Simulation summary

[r2SCAN] ordered Cd1.5Zn0.5In [No. 123]: ρ_0 × λ (∥ c) = 9.643 10⁻¹⁶ Ω m²
[r2SCAN] W3Nb2Ta [No. 123]: ρ_0 × λ (∥ c) = 7.784 10⁻¹⁶ Ω m²